DFT results

r2SCAN predicts that a LiCa2Si3(010) slab (space group Pnnm) (Li-terminated, with Ca beneath) has a work function of 2.66 eV.